DFT results

r2SCAN on HSE06 geometries run on monoclinic hafnium dioxide, W_Hf–V_O, charge +2, spin 1, on the O site with 3 Hf at a mean 2.08 Å, about C1 symmetry, nucleus: O with 1 W at 1.93 Å and 2 Hf at 2.12 to 2.22 Å, 1.93 Å from the atom with the most spin (remark: in a test radical the isotropic part was over 25% off the all-electron value) finished: isotropic ¹⁷O HFCC = -1.14 MHz, ¹⁷O anisotropic hfi parameter (A∥ − a)/2 = -3.62 MHz